Task: estimate the DFT-LDA result for the point defect Sn_In in corundum-type In2O3 (1 out of 16).
Answer: cell parameter a 5.485 angstrom, lattice parameter c 14.41 angstrom, ⟨d_NN⟩ (dopant site, 6-fold coordination) 2.103 angstrom and lattice volume change on a per-atom basis 0.605 %